Computed values

| Compound | Space group | Case | experiment | Theory | Remark | Result |
|---|---|---|---|---|---|---|
| IrSn₄ | P4/nbm, tetragonal | - | - | LAK | - | E_form 0.0 eV atom⁻¹ |
| ScGa3Al2N6 | R3 | neutral Al vacancy (site 1 of 2), 48-atom cell, from the pure elements | - | r²SCAN | - | E_form 9.5 eV |
| Zr10MoW | P-1 | - | - | r²SCAN | - | calculated energy gap 0.0 eV |
| SrPdAgAs₂ (100) | P4/nmm, tetragonal | 8.8 Å film | - | r²SCAN | - | work function φ 4.0 eV |
| EuAuAs (11-20) | P6₃/mmc, hexagonal | 8.8 Å film | - | SevenNet-l3i5 (machine-learned potential) | - | γ_surf 0.6 J/m² |
| KCrC₄H₄O₁₀ | C2/m, monoclinic | neutral interstitial F atom, 40-atom cell, from the pure elements | - | r²SCAN+rVV10 | doubtful: it includes the strain energy of another functional's geometry | E_form -1.2 eV |
| Mn₂Ge | P6₃/mmc, hexagonal | - | - | TM | - | mean density of states in a window of roughly ±0.4 eV centred on EF 0.793 states/eV per atom; spin polarization around the Fermi energy -12.43 %; largest single-site spin moment (m_max) 2.516 Bohr magnetons |
| Au₂SnBi | Pmmn, orthorhombic | - | - | PET-OMAD-S (machine-learned potential) | - | bulk modulus B0 85 GPa |
| Sc₂InN₃ (010) | C2/c, monoclinic | 14.4 Å film | - | DFT-LDA | - | E_vac − E_CBM 3.9 eV |
| Mo2C | P-31m | (10-10) surface, 13.5 Å film | Mo2C (phase not stated): work function 4.74 eV | HSE | - | work function φ 4.5 eV |
| FeCo2Ni2 | I4mm | (110) surface, 7.0 Å film | - | GGA-PBEsol | - | γ_surf 2.8 J/m² |
| In3GaPAs3 | P1 | - | - | AM05 | - | calculated energy gap 0.0 eV |
| Mg₃Rh₂Zn₄ (100) | C2/m, monoclinic | 8.3 Å film | - | r²SCAN+SOC | - | mean density of states in a window of roughly ±0.2 eV centred on EF 0.319 states/eV per atom |
| HfZr₂TiTe₈ | P2/m, monoclinic | freestanding sheet, 2 layers | - | MVS | - | calculated energy gap 0.0 eV |
| Ba₂Au | P-3m1, trigonal | Ag incorporated on the Au sublattice, 1 in 9 | - | MACE-MPA-0 (machine-learned potential) | - | substitution energy 1.1 eV |
| Hf₂Si | I4/mcm, tetragonal | Nb incorporated on the Hf sublattice, 1 in 16 | - | r²SCAN+D3(BJ)+SOC | - | mean density of states in a window of roughly ±0.4 eV centred on EF 0.394 states/eV per atom |